First-principles data

When a (100)-oriented BaCu2Si surface [Pmmn] (4.2 Å thick layer) is calculated with GAM, the N(E) within ~0.2 eV of E_F is 0.626 states/eV per atom.
When a Ti dopant on an Y site in YScO4 [Cm] (doped with 25% titanium) is calculated with WC, the net spin magnetisation per cell is 1 Bohr magnetons and the largest local spin magnetic moment μ_spin is 0.168 Bohr magnetons.
We ran HSE03 on TaPd3 [P63/mmc] and found that its N(E) within ~0.2 eV of E_F is 0.413 states/eV per atom.
We ran HSE06 on an ultrathin sheet of HfZrS2Te2 and found that its calculated largest energy gap near the Fermi level is 0.537 eV and its calculated ε(lowest unoccupied) − ε(highest occupied) is 0.537 eV.